{"compound": "KNaBi2Hf4O12", "space_group": "Pmm2", "system": "ε_biax = -1% in the (100) plane", "method": "SevenNet-l3i5 (machine-learned potential)", "V/N [Å^3/atom]": 14.1}